Computed values

Q: What does HSE06 give for substitutional As on the Mo site in 2H-MoTe2 (P6_3/mmc)?
A: The distance from the As atom to its nearest neighbour, Te (charge -2) is 2.70 Å and the displacement of the As atom from the lattice site (charge -2) is 0.85 Å.

Task: estimate the PBE0-D3(BJ)//ωB97X-D3(BJ) result for the gas-phase dissociative ionization e⁻ + InMe2(nBu) → InMe2 + nBu⁺ (rearranged) + 2 e⁻ (remark: not checked against measurements).
Answer: thermochemical threshold energy at 0 K 9.46 eV

Q: What does HSE06 + transition-state theory with a kT/h prefactor give for near-interface oxygen vacancy in a-HfO2/a-In3GaZn2O8 (2.0 Å into the amorphous HfO2 from interface 1, total charge +1, reaction: H in the O vacancy → the vacancy + H on a nearby anion) (remark: one path at one site in one model; the products have a lower arrangement; not checked against measurements)?
A: The log10 of the zero-point-corrected reverse rate per second (at 125 °C) is 9.3 and the log10 of the zero-point-corrected reverse rate per second (at 400 °C) is 11.0.

Q: What does transition-state theory on HSE06-D3(BJ)//r2SCAN+rVV10 give for the reaction O-[C2H6ClSi]* + Ru(EtCp)2 → O-Ru(EtCp)* + [C2H6ClSi]EtCp (Ru(EtCp)2 = bis(ethylcyclopentadienyl)ruthenium) at a full inhibitor layer of dichlorodimethylsilane (bound by SiMe2Cl2 + H* → SiC2H6Cl* + HCl; 2.8 per nm²) on amorphous SiO2 surface with an OH density of 4.1 nm⁻² (at a gas pressure of 10 Pa, in a 1.45 nm² simulation cell) (remark: not checked against measurements; from a constrained structure, not a true saddle; one patch of a glass that a learned potential made; the slab has a lower form; with estimated vibrations)?
A: The log10 of the rate constant of the reaction from the adsorbed state in s⁻¹ (250 °C) is -39.0.